Calculated properties

gaseous AlHMe2, name: hydridodimethylaluminium (DMAH); G0W0@ωB97X-D3(BJ)//ωB97X-D3(BJ); ionisation energy of occupied level 1, counted from the highest, degenerate levels grouped: 10.3 eV
V_N–H complex near the Si3N4/polar GaN interface, Ga-face (0001) GaN/a-Si3N4 interface 1, 1.2 Å into the Si3N4; r2SCAN (remark: one site in one model; not checked against measurements); E_b (>0 bound) vs. interstitial H at 1.8 Å in a-Si3N4, E_F = E_CBM(GaN): 0.17 eV
NH3_ad on the NiAl(110) facet terminated by both Al and Ni and already bearing NH at a surface density of 6.4 nm⁻², 0.94 nm² of surface per periodic cell; RPBE//rev-vdW-DF2 (remark: the same calculation in rev-vdW-DF2 missed its lab check on clean surfaces; the surface itself rearranges); adsorption energy, with more negative values meaning stronger binding: -0.22 eV; adsorption energy penalty vs. the clean surface (positive = weaker binding): 0.26 eV
monoclinic Hf0.5Zr0.5O2 (P21/c) alloyed with Ba and W at 6.25% and 6.25% of the metal sites, respectively, σ = 0, single SQS configuration, Hf14Zr14Ba2W2O64; r²SCAN+rVV10; average Z*_Born(Ba): 2.92 e; average Z*_Born(Hf): 5.26 e; average Z*_Born(Zr): 5.31 e; average Z*_Born(W): 6.99 e; average Z*_Born(O): -2.62 e
F⁻ attack on Si(OH)3-CH2Si(OH)3 (a cluster representing SiC or SiCO) with Si–C cleavage in water, 3 extra explicit H2O, [etchant] = 1 M, associative pathway; PBE0-D3(BJ)/SMD//B3LYP-D4 (remark: this method missed its lab check; the change with temperature is unreliable); decadic logarithm of the Eyring–Polanyi rate per bond in s⁻¹ at 80 °C with etchant at 1 mol dm⁻³: -7.4
W (tungsten) (space group Pm-3n, no. 223), S interstitial defect, in equilibrium with H2S and H2 at 1 bar each, compound phases excluded; r2SCAN (remark: not checked against measurements); log10 of the sulfur solubility (atoms per host atom) at 100 °C: -59.8; log10 of the sulfur solubility (atoms per host atom) at 400 °C: -34.5; log10 of the sulfur solubility (atoms per host atom) at 800 °C: -22.7
Ge(100)-p(2×2) (clean, buckled dimers), band of the symmetric N-C stretch of CH3 bonded to N (the lower in wavenumber of 2 such; one mode per cell) at the reacting site after the step Hf(NMe2)4 → Hf(NMe2)3* + NMe2*, cell covering 1.3 square nanometres; PBEsol (remark: another conformer than in r2SCAN+rVV10; the product may have lower forms); mean bond distance of the stretching bonds: 1.465 Å
amorphous InGaZnO4 capped with amorphous SiO2 (model no. 2), Si atom (bonded to 3 O at 1.58 Å and 1 H at 1.61 Å; bonded to the added H; 5.1 Å into the amorphous SiO2 from the interface) at an O vacancy with added H (charge +1; 5.7 Å into the amorphous SiO2 from the interface) in a stack; HSE06 ΔSCF (remark: atoms' shifts narrowly missed their lab check; one small model of the interface; the frozen core made Si's shifts 12% too large in test molecules); Si 2p binding energy shift relative to the average inside the defect-free amorphous SiO2: 1.50 eV
interstitial oxygen near the interface between SiO2 and Si(001), interface 1, 0.4 Å deep in Si, 2 bonded Si neighbours when charged +2, 2 when charged -2; HISS (remark: one site in one model; includes a wider rearrangement of the stack; its rebonding leaves an atom further out short of a bond; the defect moves or rebonds away from this site; the same calculation in HSE06 missed its lab check); effective U for charge state -1: -2.10 eV
a-Nb2O5, reaction Nb-O + CH3OH → Nb-OCH3 + H-O of one molecule with one Nb-O bond, one representative site, d(Nb–O) = 1.83 Å, ∠Nb–O–Nb = 136°, attacked Nb bound to 5 O, leaving O to 2 Nb; transition-state theory on r²SCAN+rVV10 (remark: not checked against measurements; a learned potential made the glass; other bonds change too; includes the molecule's move from another atom, where it may react more easily; the attacked bond doesn't fully break; the search may have missed a lower form; no tunnelling or back reaction); decadic logarithm of the kinetic prefactor in s⁻¹ with the zero-point vibrational term at 25 °C: 15.5; decadic logarithm of the kinetic prefactor in s⁻¹ with the zero-point vibrational term at 400 °C: 14.1; decadic logarithm of the kinetic prefactor in s⁻¹ with the zero-point vibrational term at 900 °C: 13.7
rutile germanium dioxide, complex of substitutional Ga on the Ge site and substitutional Si on the Ge site, charge-state-specific ground-state geometry; DD-r²SCAN (remark: the supercell may bias an open shell's anisotropy; not checked against measurements); strain derivative of the formation energy in charge state 0 under tensile biaxial strain in the (001) plane: -1 meV/%; strain derivative of the defect formation energy under uniaxial tension along [100], charge state 0: 0 meV/%
N dangling bond (two Si back-bonds) carrying added F in the interface region of Si3N4 on polar Al0.25Ga0.75N, 3.3 Å into amorphous Si3N4 from interface 1 (metal-polar Al0.25Ga0.75N(0001)/Si3N4); TASK (remark: one site in one model; a lower structure may be missing; the passivant doesn't stay bonded at the defect; the defect moves or rebonds away from this site; the same calculation in HSE06 missed its lab check); (-1/-2) charge transition level above the VBM of Al0.25Ga0.75N: 1.42 eV
adsorbed Ru cluster of 5 atoms on alpha-cristobalite SiO2 (101) having 4.9 NH2 sites per nm², lowest-energy geometry found, no chemical reaction with the support; PBEsol (remark: the same calculation in r2SCAN+rVV10 missed its lab check; may include a change of the surface itself; an atom lies within the surface; the surface is metastable, as it has a lower form); per-atom dissociation energy of the supported cluster into isolated adatoms: 1.57 eV
wurtzite cadmium selenide (space group P63mc, no. 186), substitutional Rh on the Cd site, Δμ_i = 0 for all elements, relative to the elemental phases; r²SCAN+rVV10 with HSE06 band edges (remark: not checked against measurements); defect formation energy at mid-gap: 2.41 eV; favored charge state for the Fermi level at the gap center: 0.00 e
beta-gallium oxide (space group C2/m, no. 12), complex of substitutional Be on the Ga site and substitutional C on the O site, charge 0, spin 1/2, on the Ga site with 4 O at a mean 1.84 Å and the O site with 3 Ga at a mean 1.87 Å, about C1 symmetry, nucleus: C with 1 O at 1.47 Å and 2 Ga at 1.96 to 1.99 Å, part of the defect and with the most spin; HSE06 (remark: this charge is never the stable one); isotropic HFCC for ¹³C: 114 MHz; dipolar ¹³C hyperfine coupling constant T (A∥ = a_iso + 2T): 70.7 MHz; spin-up minus spin-down electron count in the atom's Voronoi cell: 0.721 electrons; site-projected net spin of s character (PAW sphere): 0.029 electrons; p-projected spin magnetization within the atom's PAW sphere: 0.381 electrons
monolayer WSe2, one impact of a neutral 5 eV H atom, normal incidence, aimed 0.1 Å from the highest W atom, path passing 1.84 Å from one top Se and 1.87 Å from another, slab at 0 K, depth below the host's highest atom (negative above); r²SCAN molecular dynamics (remark: one trajectory, not a mean); distance from the projectile to the nearest atom at 12.1 fs: 1.23 Å; distance from the projectile to the nearest atom at 14.5 fs: 1.77 Å; distance from the projectile to the nearest atom at 16.7 fs: 1.90 Å; distance from the projectile to the nearest atom at 18.8 fs: 2.21 Å; distance from the projectile to the nearest atom at 20.9 fs: 2.63 Å; distance from the projectile to the nearest atom at 23 fs: 3.12 Å
Al(N(CH3)2)(acac) adsorbed on Al/Ru-terminated RuAl(110), acac: acetylacetonate; rev-vdW-DF2; minimum adsorbate–surface Al–Ru distance: 2.51 Å; nearest-neighbor distance from adsorbate Al to surface Al: 2.89 Å; minimum adsorbate–surface N–Ru distance: 2.25 Å; max. C-C bond length (adsorbate): 1.49 Å; internal Al-O bond length of the adsorbate: 1.84 Å; internal C-O bond length of the adsorbate: 1.30 Å
interstitial O beneath the Si-terminated C49-TiSi2(021) surface, axes a < c < b, 1.2 O atoms/nm², most stable site 2.37 to 4.73 Å deep; rev-vdW-DF2 (remark: this method missed its lab check on pure metals; the real surface would probably be partly covered by its own adatoms); O incorporation energy referenced to gaseous H2O minus H2 (negative means exothermic): 1.49 eV; relative energy (on-surface oxygen taken as zero): 2.85 eV
three-reactant thermal ALD of nickel on the Ni(111) facet, with a Ni(CO)4 dose, then an O2 dose, then a CH3OH dose, doses: 10 Pa for 2 s then 100 Pa for 10 s then 100 Pa for 10 s, with 5 s purges; a mean-field microkinetic model on rev-vdW-DF2 (worse than guessing on published processes) (remark: this model missed its lab check; may miss an oxide, with no Hubbard U; the model has no sink for the precursor's carbon, so any that stays limits growth; no sign that the precursor is stable; saturation is unsure, as dense layers rebuild the surface; rests on which adsorbates are assumed to crowd each other; the film may be impure); maximum ALD window temperature in a 50–400 °C scan: 75 °C
In2O3(111) (bixbyite, clean surface), surface In atom (bonded to 5 O, and to Cl of the adsorbate; 1.3 Å below the adsorbate-free surface's top heavy atom) beside intact adsorbed MoO2Cl2, adsorbate coverage of 0.56 per nm²; r²SCAN ΔSCF on r²SCAN+rVV10 geometries (remark: its lab check passed, but had no case like this; its calibration, in a metal, may not carry over; at best metastable, as a reacted form is lower); BE(In 3d5/2) relative to E_vac of the surface prior to adsorption (single-line experimental calibration): 449.90 eV
monoclinic ZrO2 (space group P21/c), Y on Zr's site, charge 0, spin 1/2, about C1 symmetry, nucleus: O with 3 Zr at 2.05 to 2.16 Å, 2.7 Å from the atom with the most spin; r²SCAN on HSE06 geometries (remark: a lower, rearranged state exists); ¹⁷O quadrupolar coupling constant C_Q: -0.65 MHz; spin-up minus spin-down electron count in the atom's Voronoi cell: 0.043 electrons
wurtzite ZnO with Zr on 2.08% of the cation sites and compensating vacancies on 2.08% of the cation sites, stress-free, one quasi-random Zn46ZrO48 cell, single domain; PBEsol (remark: not checked against measurements); stiffness tensor element c11: 190 GPa; stiffness tensor element c12: 117 GPa; stiffness tensor element c13: 100 GPa; stiffness tensor element c33: 194 GPa; stiffness tensor element c44: 36 GPa
amorphous Si3N4 with 4.3 NH2 and 4.3 NH per nm², etch step (*N)3Si(NH2) + HF(g) + HF(g) → (*N)3SiF + HF(g) + NH3(g) (HF replacing NH2, with a second HF as the proton's relay), starting geometry around one Si atom: Si-N bonds of 1.73, 1.73, 1.79 and 1.79 Å, in a cell of 1.16 nm²; rev-vdW-DF2//r²SCAN+rVV10 (remark: r2SCAN+rVV10 missed its lab check on barriers; a higher saddle may lie on the way; its edge-sharing tetrahedra may be unusually reactive; one patch of a glass that a learned potential made; one site of one small amorphous model; the saddle covers only a later part of the step; the surface is metastable, as it has a lower form); reaction barrier with respect to the adsorbed reactant: 0.75 eV; ΔE_TS (relative to the separated reactants): -1.05 eV; effective activation energy E_a,eff (largest uphill climb from any state to a later one, desorption included): 0.88 eV
an antiparallel bilayer of GaSe-type AlSe on HfSe2 in AbC BaaB stacking, sites lettered from the bottom, anions in capitals, strained to a common lattice; rev-vdW-DF2 (remark: not checked against measurements); E_v vs. top-surface vacuum level: -5.695 eV; vacuum-aligned CBM (top-side vacuum reference): -5.174 eV